SiF2(CH3)2 adsorbed on W(110) was studied in RPBE//rev-vdW-DF2 (remark: the same calculation in rev-vdW-DF2 missed its lab check), where its adsorption energy (negative if bound) equals 0.24 eV and its formation energy (against CH4(g), SiH4(g), HF(g) and H2(g)) equals -1.63 eV. Within r2SCAN+rVV10, wz-GaN with a cation-site In concentration of 16.7% ((0001) epitaxial film, +2% biaxial strain, alloy modeled by one Ga40In8N48 SQS) is found to have a density of 6.172 g/cm³, an effective polar phonon frequency (perpendicular to c) of 507 cm-1 and an effective polar phonon frequency (along c) of 494 cm-1. Within r2SCAN with spin–orbit coupling, Mg2Ga5 in I4/mmm (r²SCAN geometry) is found to have a mean Fermi velocity of 9.54 ×10⁵ m/s. Within TASK, a vacant Si site near the SiO2/4H-SiC interface, SiO2 on both polar faces (interface 2: SiO2 on C-face 4H-SiC(000-1), depth in SiC: 3.8 Å, nearest neighbors of site: 4 C) (remark: one site in one model; shallow levels aren't counted; the defect moves or rebonds away from this site) is found to have a stable charge with the Fermi level at the VBM of 4H-SiC of 2 e and a stable charge with the Fermi level at the CBM of 4H-SiC of -3 e. Within harmonic transition-state theory on optB88-vdW//rev-vdW-DF2, HN(CH3)2(ads) → N(CH3)2(ads) + H(ads) on Si-terminated CoSi2(111) (remark: the same calculation in rev-vdW-DF2 missed its lab check on barriers) is found to have a log10 of the forward rate constant in s⁻¹ (200 °C) of 5.7, a log10 of the forward rate constant in s⁻¹ (300 °C) of 7.1, a log10 of the forward rate constant in s⁻¹ (400 °C) of 8.1, a log10 of the backward rate constant in s⁻¹ (300 °C, per site at unit coverages) of 6.7 and a log10 of the reaction probability per collision from the gas (300 °C) of -0.2. Within r2SCAN, an O atom (bonded to 1 In and 3 Zn; 2.81 Å from the defect) at interstitial H (charge -1; as a hydroxyl; nearest metals Zn at 2.3 Å, Zn at 2.4 Å, Ga at 3.0 Å, In at 3.0 Å and Zn at 3.0 Å) in amorphous InGaZnO4 with a low mass density of 5.53 g cm⁻³ (remark: not checked against measurements; a learned potential made the glass; metals trap two of the electrons, and in HSE06 such forms are almost never as stable as charge +1; includes a lasting rearrangement of the glass; without the cell's charged background, about 0.2 eV higher per unit of positive charge; with the core hole its sign may differ) is found to have an initial-state O 1s binding-energy shift (relative to its element's mean in the defect-free film) of -0.36 eV and an initial-state O 1s binding-energy shift (relative to the same atom without the defect) of -0.77 eV. AlH(CH3)Br(ads) → AlH(CH3)(ads) + Br(ads) on Al-terminated Al3Ti(110) was studied in rev-vdW-DF2 (remark: this method puts whole depositions too far uphill), where its reaction energy (each species adsorbed separately) equals 0.15 eV. an isolated system of one neutral technetium atom and one neutral tungsten atom (lowest electronic state found, relative to the separated-atom limit) was studied in scalar-relativistic PBE0 (remark: not checked against measurements; lacks spin-orbit coupling, which matters here), where its interaction energy (1.1 Å apart) equals 127.1 eV, its interaction energy (1.2 Å apart) equals 74.12 eV, its interaction energy (1.3 Å apart) equals 41.77 eV, its interaction energy (1.4 Å apart) equals 22.09 eV, its interaction energy (1.5 Å apart) equals 10.33 eV and its interaction energy (1.6 Å apart) equals 3.537 eV. gaseous SnCl4(NHMe2)⁺ (doublet, in loosely held pieces, cation of: tetrachloro(dimethylamine)tin) was studied in ωB97X-D3(BJ), where its Hirshfeld charge on the Sn atom equals 0.59 e, its least positive Hirshfeld charge on one Cl atom equals -0.14 e, its most positive Hirshfeld charge on one Cl atom equals -0.08 e, its Hirshfeld spin population on the Sn atom equals 0.00, its lowest Hirshfeld spin population on one Cl atom equals 0.00 and its highest Hirshfeld spin population on one Cl atom equals 0.01. Within HSE06 ΔSCF on r2SCAN+rVV10 geometries, a Cl atom (in Cl3Zr; bonded to Zr; one of 3 alike) of the adsorbed product of the step Si-H* + ZrCl4 → Si-ZrCl3* + HCl on Si(100)-(2×1), with one H on each dimer atom (coverage 0.85 per nm²) (remark: its lab check passed, but had no case like this; the product may have lower forms) is found to have a core-level Cl 2p3/2 binding energy (from the vacuum level of the adsorbate-free surface, calibrated to one measured line) of 204.22 eV. wurtzite Ga0.75Sc0.25N with Y on 16.7% of the cation sites (stress-free, one quasi-random Ga28Sc12Y8N48 cell, uniform polarization reversal through the layered hexagonal structure) was studied in r2SCAN (remark: not checked against measurements), where its switching barrier equals 174.2 meV per formula unit and its energy of the reversed state relative to the start, with the dopants left in place equals -3.5 meV per formula unit. non-polar orthorhombic (Pbcn) HfO2 with Sc on 6.25% of the cation sites and compensating vacancies on 1.56% of the O sites (stress-free, one quasi-random Hf30Sc2O63 cell) was studied in r2SCAN+rVV10 (remark: not checked against measurements), where its shortest edge of the pseudocubic cell equals 4.917 Å, its middle edge of the pseudocubic cell equals 5.202 Å and its longest edge of the pseudocubic cell equals 5.680 Å. the aqueous etch step in which H2O cleaves the Ge-Ge bond of GeH2(GeH3)-GeH3 (cluster model of Ge) with assistance from HF (extra explicit H2O: 3, etchant: 1 mol/L, pathway: direct, no adduct) was studied in PBE0-D3(BJ)/SMD//B3LYP-D4 (remark: this method missed its lab check; the change with temperature is unreliable; ωB97M-V's barriers for Ge and SiGe are far above those from measured etch rates), where its log10 of the Eyring rate per bond in s⁻¹ (80 °C, 1 mol/L of etchant) equals -13.6. the gas-phase dissociation Mg(OH)(OEt) → Mg(OH) + OEt was studied in ωB97M-V//ωB97X-D3(BJ) (remark: not checked against measurements; a structure keeps a stray imaginary mode), where its bond dissociation energy at 0 K equals 4.04 eV. Within r2SCAN, an In atom (neighbours O at 2.06, 2.11, 2.14, 2.20, 2.28 and 2.62 Å; nearest metal Ga at 3.01 Å) in a-InGaZnO (In:Ga:Zn = 1:4:1) (non-defective cell, melt-quench realization 2) (remark: not checked against measurements; a learned potential made the glass) is found to have an initial-state In 1s binding-energy shift (relative to its element's mean in the defect-free film) of -0.43 eV. Within r2SCAN on r2SCAN+rVV10 geometries, the reaction Si-C + H2O → Si-OH + H-C of one molecule with one Si-C bond in amorphous SiCN:H dielectric whose H atomic fraction is 39% (represented by Si36N22C28H54) (3-bond average, typical sites) (remark: the same calculation in r2SCAN+rVV10 missed its lab check on reaction energies; the glass is a bond-switching model) is found to have a reaction energy (from the free gas and the empty glass, negative if favourable) of 0.73 eV. Zn-Ti co-doped wurtzite AlN with 8.33% Zn and 8.33% Ti on the cation sites (zero pressure, single Al40Zn4Ti4N48 SQS realization, uniform (no nucleation or domain walls) switching through the layered hexagonal structure) was studied in r2SCAN+rVV10, where its mean travel of the anions relative to the cations equals 1.159 Å and its effective charge of an anion over its travel equals -2.99 e. An inhibitor layer of butanethiol (bound by BuSH + NH2* → C4H9S* + NH3) on NH2-terminated α-cristobalite SiO2(101) (4.9 NH2/nm²) (slab cell with a surface area of 1.63 nm²) was studied in optB88-vdW//r2SCAN+rVV10 (remark: r2SCAN+rVV10 missed its lab check on layers' densities and losses; the slab has a lower form; this layer may not form), where its saturation coverage (until sites run out or further molecules gain over 0.5 eV less than the first) equals 4.9 molecules per nm². an isolated system of one neutral molybdenum atom and one neutral mercury atom (lowest state identified, spin-unrestricted SCF) was studied in scalar-relativistic r2SCAN (remark: spin-contaminated, so the true ground state's may differ), where its net number of unpaired spins (1.6 Å apart) equals 4. the gas-phase reaction Al(CH3CH(CH3)O)(C2H5)2 → AlH(CH3CH(CH3)O)(C2H5) + C2H4 was studied in CCSD(T)//PBE0-D3(BJ) (remark: the same calculation in ωB97M-V missed its lab check on main-group barriers), where its activation enthalpy at 298 K (one step) equals 153.1 kJ/mol. the decomposition of surface-bound Mo(CH3C(CH2)(CH3)N)((CH3)3CN) to adsorbed Mo((CH3)3CN) and CH3C(CH2)(CH3)N fragments on the molybdenum (110) surface was studied in harmonic transition-state theory on optB88-vdW//rev-vdW-DF2 (remark: the same calculation in rev-vdW-DF2 missed its lab check on barriers; a ligand is bound by another atom than usual; the saddle has no imaginary mode on a rigid slab; the barrier may be too low, as DFT didn't follow the whole path), where its log10 of the forward rate constant in s⁻¹ (200 °C) equals 4.1, its log10 of the forward rate constant in s⁻¹ (300 °C) equals 5.7 and its log10 of the forward rate constant in s⁻¹ (400 °C) equals 6.9. A C–C defect pair (CO–CO) in monoclinic HfO2 (charge -1, spin 1/2, on the O site with 4 Hf at a mean 2.20 Å and the O site with 3 Hf at a mean 2.08 Å, about C1 symmetry, nucleus: Hf with 6 O at 2.07 to 2.27 Å and 1 C at 2.35 Å, 3.7 Å from the atom with the most spin) was studied in HSE06 (remark: hardly checked against measurements for such a metal; the orbital term is left out, and may be large; the isotropic part lacks core polarization), where its isotropic ¹⁷⁷Hf hyperfine coupling a equals 20.9 MHz and its axial ¹⁷⁷Hf hyperfine coupling b (A∥ = a + 2b) equals 4.20 MHz. the reaction star-C4* → CCC* + C* on Si-terminated MnP-type RhSi(011) (axes b < a < c) (star-C4: three bare carbon atoms around a fourth) was studied in r2SCAN+rVV10//rev-vdW-DF2 (remark: the same calculation in rev-vdW-DF2 missed its lab check), where its activation barrier from the adsorbed reactant equals 1.04 eV. The etch step HBr(g) → Br (on 3 Pd) + H (on 3 Pd) (HBr breaking its H-Br bond) on clean Pd(111) surface (A = 1.05 nm² per surface cell) was studied in r2SCAN+rVV10 (remark: r2SCAN+rVV10's magnetism here may be an artefact), where its zero-point correction to the reaction energy (from the separated reactants to the product) equals 0.03 eV.